Calculated properties

[EAM (force field)] triiron aluminide (Fe3Al) (I4/mmm): volume = 12.5 Å³ per atom